DFT results

r2SCAN+SOC gives the (010) facet of Si₄TaTi (Amm2) (5.3 Å film) (remark: doubtful: it includes the strain energy of another functional's geometry) a surface energy of 2.03 J/m².
EAM (force field) predicts that the (10-11) facet of Au₄Cu (R-3m) (5.0 Å film) has a surface energy of 1.35 J/m². Measurements on Cu0.2Au0.8 (alloy) find a mean surface energy of 1.14 J/m² (1123 K).
r²SCAN gives the (100) facet of Ge₂LaNi₂ (I4/mmm) (8.3 Å film) a surface energy of 1.33 J/m².
PBEsol+D3(BJ) gives the (11-20) facet of AlBN₂ (P3m1) (8.6 Å film) (remark: doubtful: it includes the strain energy of another functional's geometry) a surface energy of 1.50 J/m².
GGA-PBEsol predicts that the (110) facet of Au₂CaCd (Fm-3m) (9.7 Å film) has a surface energy of 0.74 J/m².
WC gives the (100) facet of NbP (I4₁md) (10.0 Å film) (remark: doubtful: it includes the strain energy of another functional's geometry) a surface energy of 2.92 J/m².
GGA-PBE predicts that the (10-10) surface of wurtzite ZnTe (P63mc) (14.8 Å film) (remark: doubtful: it includes the strain energy of another functional's geometry) has a surface energy of 0.21 J/m². As measured, ZnTe (F-43m) has a surface energy of 0.56 J/m² ((110) face, fracture energy, fracture experiments).
GGA-PBEsol predicts that the (11-20) facet of C₂SiW (P3m1) (7.7 Å film) has a surface energy of 2.29 J/m².
PET-OMat-S (machine-learned potential) gives the (11-20) facet of AlGaInP₃ (P3m1) (5.9 Å film) a surface energy of 0.73 J/m².
PBE+D3(BJ) predicts that the (11-20) surface of BiSb (R3m) (6.6 Å film) (remark: doubtful: it includes the strain energy of another functional's geometry) has a surface energy of 0.68 J/m².
PET-OMat-S (machine-learned potential) predicts that the (11-20) facet of Al₂AsGa₂P₃ (R3m) (3.9 Å film) has a surface energy of 0.60 J/m².
DFT-LDA gives the (110) surface of NbNO (I41md) (7.0 Å film) (remark: doubtful: it includes the strain energy of another functional's geometry) a surface energy of 1.69 J/m².